r2SCAN meta-GGA run on SrMg5P4 (space group P-3m1), (10-12) surface, ending in Mg over Mg and P finished: surface energy per unit area = 0.6 J/m^2
r2SCAN meta-GGA run on KCr5S8 (potassium chromium sulfide) (space group C2/m, no. 12), (010) slab, top layer KCr5S8, then KCr5S8 finished: surface energy per unit area = 1.0 J/m^2